DFT results

- Pt2GeSi (Cm): MACE-MPA-0 (machine-learned potential) formation energy per atom -0.58 eV atom⁻¹
- CGe2Si2Sn (P3m1): DFT (LDA) a-axis length 3.761 Å, cell parameter along the c axis 9.250 Å, ρ 4.869 g/cm³, average nearest-neighbor distance 2.171 Å, shortest interatomic contact 1.878 Å
- rock-salt CaTe (Fm-3m): DFT (LDA) GH 29.22 GPa, Young's modulus E in the Hill approximation 71.98 GPa, second-order elastic constant C11 104.4 GPa, second-order elastic constant C12 14.86 GPa, second-order elastic constant C44 21.81 GPa, Hill-averaged Poisson ratio 0.232
- NbWSe4 (P-6m2), neutral Nb vacancy, 24-atom cell: WC electronic density of states near the Fermi level (within about 0.4 eV) 0.295 states/eV per atom
- N3TaW2 (P-6m2), F dopant on a N site (next to 6 W), sublattice concentration 1/12: rVV10 electronic density of states near the Fermi level (within about 0.4 eV) 0.377 states/eV per atom
- Si5C2Ge3 (Cm), neutral Ge vacancy (site 2 of 3), 30-atom cell, from the pure elements: SevenNet-l3i5 (machine-learned potential) (remark: doubtful: it relaxed to a cell whose proportions differ from the given one's by over 8%) energy of formation 0.84 eV
- CdO2Zn (Cmmm): DFT (LDA) V/N 14.2 Å³/atom
- Cu2S4SnZn (I-4), Sb dopant on a Sn site, sublattice concentration 1/4: SevenNet-0 (machine-learned potential) substitution energy E_sub 0.89 eV
- HfS4Sn, two-dimensional structure: DFT-HSE06 calculated band gap 1.18 eV
- N2NbTa (P-6m2), (11-20) face, 4.4 Å slab: DFT-PBE workfunction 4.01 eV
- Si3Sn (P1), P dopant on a Si site (site 9 of 9), sublattice concentration 1/18: DFT-r2SCAN (remark: doubtful: it includes the strain energy of another functional's geometry) substitution energy E_sub 0.05 eV
- Mo2SSe2Te (P3m1), neutral interstitial Te, supercell size: 24 atoms, reference: pure elements: DFT-PBE (remark: doubtful: it includes the strain energy of another functional's geometry) energy of formation 4.87 eV
- CdZnSe2 (Cm), (010) surface, 4.1 Å film: DFT-PBEsol EA 3.56 eV
- Al10MoTi (P312), Ge dopant on an Al site (site 4 of 5), sublattice concentration 1/30: DFT-PBEsol (remark: doubtful) electronic density of states near the Fermi level (within about 0.4 eV) 0.434 states/eV per atom
- AuI3Rb (C2/m), (100) face, 11.7 Å slab: DFT-PBEsol surface energy σ 0.12 J m-2
- AsClO4Y4 (P2/m): DFT-PBE (remark: doubtful) mean clamped-ion dielectric constant 5.726, mean long-wavelength refractive index 2.393